We ran PET-MAD-S 1.6 (machine-learned potential) on SnGeSi$_{4}$ [P3m1] (uniaxial [0001] strain of +1.6%, laterally clamped) and found that its frequency of the lowest Γ-point optical mode (negative values denote imaginary frequencies) is 39.13 cm^-1.
We ran DD-RSH-CAM on Ba$_{3}$OTe$_{2}$ [P$\bar{3}$m1] and found that its calculated lowest direct bandgap is 2.804 eV.
When WGe$_{2}$ [I4/mmm] (uniaxial [110] strain of +1%, laterally clamped) is calculated with hybrid DFT (HSE06) (remark: without LO-TO splitting), the ω$_{max}$(Γ) is 282 cm^-1.
We ran DFT (PBEsol) on Pt$_{2}$CuZn [Pmm2] and found that its bulk modulus B is 209 GPa.
We ran r2SCAN+rVV10 on Ba6MgZnS8 [R32] and found that its volume is 29.2 Å^3/atom.
We ran DFT (r2SCAN) on YPd$_{2}$AlGa$_{2}$ [P$\bar{3}$m1] and found that its volume is 17.7 Å^3/atom.
We ran hybrid DFT (HSE06) on Zn5SeS3Te [Cm] (remark: doubtful: it includes the strain energy of another functional's geometry) and found that its excess enthalpy over a mechanical mixture of Imm2 Zn$_{5}$Se$_{4}$Te and Imm2 Zn$_{5}$S$_{4}$Te is 3.606 meV/atom.
We ran DFT (PBEsol) on WNb$_{2}$Al [P4/mmm] and found that its bulk modulus B is 191 GPa.